First-principles data

monoclinic HfO₂, carbon–tungsten complex (C(O)–W(Hf)), charge -2, spin 1, on the O site with 4 Hf at a mean 2.20 Å, about C1 symmetry, nucleus: Hf with 6 O at 2.08 to 2.30 Å and 1 C at 2.10 Å, 3.88 Å from the atom with the most spin by HSE06 (remark: hardly checked against measurements for such a metal; the isotropic part lacks core polarization) → principal component of A(¹⁷⁷Hf) with the smallest absolute value 10.1 MHz, principal component of A(¹⁷⁷Hf) with the second-largest magnitude 10.7 MHz, hafnium-177 hyperfine interaction tensor eigenvalue farthest from zero 14.4 MHz